First-principles data

Formula  Space group  System  Functional  Remark  Result
one boron atom on free-standing single-layer hexagonal BN containing a single nitrogen vacancy  -  the relaxed defect's two sides differ, and one is called the upper  HSE06-D3(BJ) on r2SCAN+rVV10 geometries  r2SCAN+rVV10 missed the one such barrier measured; changing places with one of the sheet's atoms may be far easier; partly strain, at r2SCAN+rVV10's lattice constant  ETS for permeation (relative to the free atom) -7.12 eV; energy relative to an adatom on the pristine sheet (at the transition state for passing through) -6.53 eV
SiH3SiH* → SiH3* + SiH* on the Si-terminated C49-TiSi2(021) surface (a < c < b)  -  -  harmonic transition-state theory on optB88-vdW//rev-vdW-DF2  the same calculation in rev-vdW-DF2 missed its lab check on barriers  log10 of the rate constant of the forward reaction in s⁻¹ at 200 °C 8.2; log10 of the rate constant of the forward reaction in s⁻¹ at 300 °C 9.1; log10 of the rate constant of the forward reaction in s⁻¹ at 400 °C 9.8; log10 of the backward rate constant in site⁻¹ s⁻¹ at 300 °C and unit coverages 2.8
the aqueous cleavage of the Si-N bond of SiF3-NHSiH3 (a cluster model of silicon nitride) by water (helped by H2PO4⁻)  -  3 further explicit waters, etchant at 1 mol/L, associative path  ωB97M-V/C-PCM//B3LYP-D4  this method missed its lab check  ΔG(INT3, adduct) vs. separated reactants at 25 °C -27.7 kJ/mol; free energy of the adduct INT4 relative to the isolated reactants at 25 °C -42.7 kJ/mol; Gibbs free energy of the fifth transition state (Si–O bond cleavage) relative to the separated reactants at 25 °C 4.5 kJ/mol; free-energy difference at 25 °C (fifth intermediate, an adduct, minus separated reactants) -16.1 kJ/mol; Gibbs energy of the sixth transition state relative to the separated reactants (Si-O forms, 25 °C) -0.5 kJ/mol; free energy of the sixth intermediate, an adduct, with respect to the isolated reactants at 25 °C -23.8 kJ/mol
Ca-Zr co-doped wurtzite AlN with 16.7% Ca and 16.7% Zr on the cation sites  -  (0001) epitaxial film, -1% biaxial strain, alloy modeled by one Al32Ca8Zr8N48 SQS  r2SCAN+rVV10  -  effective coordination number around Al 3.9; mean bond length around Al 1.905 Å; effective coordination number around Ca 4.0; mean bond length around Ca 2.271 Å; effective coordination number around Zr 3.9; mean bond length around Zr 2.061 Å
isolated neutral Y–Mo atom pair  -  most stable electronic state found  scalar-relativistic r2SCAN  -  excitation energy from the lowest to the next electron configuration found at 2 Å 0.79 eV; excitation energy from the lowest to the next electron configuration found at 2.2 Å 0.61 eV
TiN  Fm-3m  [111] tensile test under a steady hydrostatic tensile preload of 2 GPa, otherwise free to deform, stress and strain zeroed after preloading  r²SCAN  -  length of the most stretched Ti–N bond at 0% tensile strain 2.121 Å; length of the most stretched Ti–N bond at 1% tensile strain 2.124 Å; length of the most stretched Ti–N bond at 2.5% tensile strain 2.130 Å; length of the most stretched Ti–N bond at 5% tensile strain 2.141 Å; length of the most stretched Ti–N bond at 7.5% tensile strain 2.154 Å; length of the most stretched Ti–N bond at 10% tensile strain 2.167 Å
silicon (100)-(2×1) surface in which every dimer carries one NH2 group and one hydrogen atom (NH2 always on the same side of the row)  -  1.18 nm² surface unit cell  HSE06-D3(BJ)//r2SCAN+rVV10  -  HOMO level of the slab relative to vacuum -4.82 eV; E_CBM − E_vac of the slab -2.85 eV
molecularly adsorbed 1,3-cyclohexadiene on Ir (111)  -  1.03 nm² cell, chd: 1,3-cyclohexadiene  RPBE//rev-vdW-DF2  not checked against measurements  ΔE_ads per adsorbate (mean, 1.0 nm^-2, negative = exothermic) -0.82 eV; ΔE_ads per adsorbate (mean, 1.9 nm^-2, negative = exothermic) -0.56 eV; ΔE_ads per adsorbate (mean, 2.9 nm^-2, negative = exothermic) -0.22 eV